At the r²SCAN+rVV10//rev-vdW-DF2 level, MoOCl4 adsorbed on Mo(110) with a precoverage of 10.7 CO nm⁻² (slab area 1.12 × 10⁻¹⁴ cm² per cell) (remark: the same calculation in rev-vdW-DF2 missed its lab check on clean surfaces; a pose with a barely broken bond is lower; an adsorbed state may be short-lived; it may split as it lands; it binds differently on the clean surface) shows a change in adsorbate binding energy from the clean surface (positive = weakened, negative = strengthened) of 6.40 eV. At the RPBE//rev-vdW-DF2 level, Rh(acac)(cod) adsorbed on Rh(211) precovered with 7.9 NH per nm² (1.78 nm² cell, acac: acetylacetonate, cod: 1,5-cyclooctadiene) (remark: the same calculation in rev-vdW-DF2 missed its lab check on clean surfaces; it binds differently on the clean surface) shows a change in adsorbate binding energy from the clean surface (positive = weakened, negative = strengthened) of 0.62 eV. At the optB88-vdW//rev-vdW-DF2 level, CH3OH on the Ru(10-15) surface at a 2,3-dimethyl-1,3-butadiene precoverage of 1.2 molecules nm⁻² (1.69 nm² cell, dmbd: 2,3-dimethylbutadiene) (remark: the same calculation in rev-vdW-DF2 missed its lab check on clean surfaces; the clean surface's cell may differ in width) shows a change in adsorbate binding energy from the clean surface (positive = weakened, negative = strengthened) of 0.05 eV. At the rev-vdW-DF2 level, SiHI2 adsorbed at 13.4 Si nm⁻² precoverage on the Ni-terminated δ-Ni2Si(100) surface (axes b<a<c) (slab area 1.05 × 10⁻¹⁴ cm² per cell) (remark: this method missed its lab check on clean surfaces; the surface itself rearranges; an adsorbed state may be short-lived) shows a change in adsorbate binding energy from the clean surface (positive = weakened, negative = strengthened) of 1.25 eV. At the optB88-vdW//rev-vdW-DF2 level, the SiHCl3 adsorbate on the Si termination of TaSi2(10-12) with an existing N(CH3)2 adlayer (3.9 N(CH3)2 nm⁻²) (slab area 1.53 × 10⁻¹⁴ cm² per cell) (remark: the same calculation in rev-vdW-DF2 missed its lab check on clean surfaces; an adsorbed state may be short-lived) shows a change in adsorbate binding energy from the clean surface (positive = weakened, negative = strengthened) of 0.03 eV. According to optB88-vdW//rev-vdW-DF2, HCOO* on Ir(111) at an EtCp precoverage of 1.9 nm⁻² (slab area 1.61 × 10⁻¹⁴ cm² per cell) (remark: the same calculation in rev-vdW-DF2 missed its lab check on clean surfaces; the clean surface's cell may differ in width) has a change in adsorbate binding energy from the clean surface (positive = weakened, negative = strengthened) of 0.04 eV. At the RPBE//rev-vdW-DF2 level, adsorbed Si2H6 on CoSi(100) (mixed Co/Si termination, 13.7 Si/nm² preadsorbed) (slab area 1.17 × 10⁻¹⁴ cm² per cell) (remark: the same calculation in rev-vdW-DF2 missed its lab check on clean surfaces; an adsorbed state may be short-lived; it may split as it lands; it binds differently on the clean surface) shows a change in adsorbate binding energy from the clean surface (positive = weakened, negative = strengthened) of 1.56 eV. At the rev-vdW-DF2 level, TiCl4 on the Si-terminated TiSi2(111) slab (Strukturbericht C54, initial H adatom density 17.6 per nm²) (slab area 1.36 × 10⁻¹⁴ cm² per cell) (remark: this method missed its lab check on clean surfaces; the surface itself rearranges; the layer has a lower arrangement that the search missed; the search may have missed a lower arrangement of the layer; may include a further rebuilding of the surface; it binds differently on the clean surface) shows a change in adsorbate binding energy from the clean surface (positive = weakened, negative = strengthened) of 0.35 eV. According to RPBE//rev-vdW-DF2, Sc(Me-amd)Cp2 adsorbed on Al/Sc-terminated Al3Sc(111) precovered with 6.9 CH3 per nm² (2.03 nm² cell, Me-amd: N,N'-dimethylacetamidinate) (remark: the same calculation in rev-vdW-DF2 missed its lab check on clean surfaces; it binds differently on the clean surface) has a change in adsorbate binding energy from the clean surface (positive = weakened, negative = strengthened) of 0.30 eV.